r2SCAN+U predicts that FeP3O11 (space group C2/c, no. 15) has a rms displacement at 298 K (Fe, a) of 0.090 Å, a rms displacement at 298 K (Fe, b) of 0.101 Å, a rms displacement at 298 K (Fe, c) of 0.090 Å, a rms displacement at 298 K (P, a) of 0.089 Å, a rms displacement at 298 K (P, b) of 0.099 Å and a rms displacement at 298 K (P, c) of 0.094 Å.

DFT-r2SCAN gives In(NO3)3 (space group Cc) a rms displacement at 298 K (In, a) of 0.128 Å, a rms displacement at 298 K (In, b) of 0.128 Å, a rms displacement at 298 K (In, c) of 0.119 Å, a rms displacement at 298 K (N, a) of 0.159 Å, a rms displacement at 298 K (N, b) of 0.157 Å and a rms displacement at 298 K (N, c) of 0.144 Å.

DFT-r2SCAN predicts that BeGeAs2 (space group I-42d) has a rms displacement at 298 K (Be, c) of 0.091 Å, a rms displacement at 298 K (Be, perpendicular to c) of 0.092 Å, a rms displacement at 298 K (Ge, c) of 0.077 Å, a rms displacement at 298 K (Ge, perpendicular to c) of 0.078 Å, a rms displacement at 298 K (As, c) of 0.077 Å and a rms displacement at 298 K (As, perpendicular to c) of 0.077 Å.

DFT-r2SCAN gives La2MnAgAs2O2 (space group P-4m2) a rms displacement at 298 K (La, c) of 0.088 Å, a rms displacement at 298 K (La, perpendicular to c) of 0.076 Å, a rms displacement at 298 K (Mn, c) of 0.106 Å, a rms displacement at 298 K (Mn, perpendicular to c) of 0.088 Å, a rms displacement at 298 K (Ag, c) of 0.157 Å and a rms displacement at 298 K (Ag, perpendicular to c) of 0.102 Å.